[HSE06 on r2SCAN geometries] amorphous phase of In-Ga-Zn-O with 3:1:2 cation stoichiometry, Zn atom (bonded to 4 O; 3.95 Å from the defect) at an O vacancy holding one H (charge +1; as H on metal; the missing O was bonded to 3 In; nearest metals In at 2.0 Å, In at 2.3 Å, In at 2.5 Å, Zn at 3.6 Å and In at 3.7 Å) (remark: such values missed their lab check; a learned potential made the glass): ⁶⁷Zn quadrupole coupling constant (C_Q) = 21.3 MHz
[PBE0-D3(BJ) on r2SCAN+rVV10 geometries] organosilicate glass (SiCOH) with two methyl groups to three Si (modelled as Si27C18O45H54), reaction Si-CH3 + HBr → Si-Br + CH4 of one molecule with one Si-CH3 bond, at one 1.83 Å bond picked as typical, with the attacked Si bonded to 3 O and 1 C, and the leaving C to 3 H and 1 Si at angles of 109°, 110° and 113° to the bond (remark: the glass is a bond-switching model): calculated Eg (Γ point, unreacted cell without the molecule) = 7.88 eV, calculated supercell band gap at Γ with the unreacted molecule nearby = 7.68 eV, calculated supercell bandgap at the Γ point in the transition state = 6.10 eV, calculated band gap Eg of the simulation cell (Γ point, product) = 7.87 eV
[r2SCAN] amorphous phase of In-Ga-Zn-O with 4:1:1 cation stoichiometry, O atom (bonded to 3 In and 1 Ga; 2.48 Å from the defect) at an O vacancy holding two H (charge +2; as one H on metal and a hydroxyl; the missing O was bonded to 4 In; nearest metals In at 2.1 Å, In at 2.2 Å, In at 2.3 Å, In at 2.7 Å and In at 3.6 Å) (remark: such values missed their lab check; a learned potential made the glass; includes a lasting rearrangement of the glass): C_Q (e²qQ/h) of ¹⁷O = -1.66 MHz, quadrupolar asymmetry = 0.68
[PBEsol + Boltzmann transport] fcc Al(111) roughened by a two-layer-high mound of about one monolayer of its own atoms, 111 Å² surface cell (remark: the same calculation in r2SCAN missed its lab check): fraction of drift momentum lost in surface scattering, 1 - p (0 if specular) = 0.998, surface-scattering contribution to the resistivity–thickness product per surface, thick-film limit = 8.91 μΩ cm nm
[LAK on r2SCAN geometries] amorphous phase of In-Ga-Zn-O with 1:3:2 cation stoichiometry, O atom (bonded to 1 In, 1 Ga and 1 Zn; 2.95 Å from the defect) at an O vacancy (charge 0; the missing O was bonded to 2 In and 1 Ga; nearest metals In at 1.6 Å, Ga at 1.9 Å, In at 2.0 Å, Ga at 3.2 Å and Ga at 3.2 Å) (remark: such values missed their lab check; a learned potential made the glass): C_Q (e²qQ/h) of ¹⁷O = 4.26 MHz
[LAK on r2SCAN geometries] low-density a-InGaZnO4 model with ρ = 5.24 g·cm⁻³, O atom (bonded to 2 In and 2 Zn; to 2 In and 1 Zn without the defect; 3.40 Å from the defect) at interstitial H (charge +1; as a hydroxyl; nearest metals In at 2.8 Å, Zn at 2.9 Å, In at 3.0 Å, Zn at 3.0 Å and In at 3.1 Å) (remark: such values missed their lab check; a learned potential made the glass; includes a lasting rearrangement of the glass): C_Q (e²qQ/h) of ¹⁷O = 1.42 MHz
[HSE06 on r2SCAN geometries] Li atom inserted into amorphous ZrO2, charge +1, mean over cells (remark: not checked against measurements; a learned potential made the glass): energy barrier to migrate 10 Å from the most stable site = 2.26 eV
[B2GP-PLYP-D3(BJ)//ωB97X-D3(BJ)] gaseous MoCpMe(CO)⁺, doublet, cation of: carbonyl(cyclopentadienyl)(methyl)molybdenum: electronic energy difference E(quartet) − E(doublet) = 0.62 eV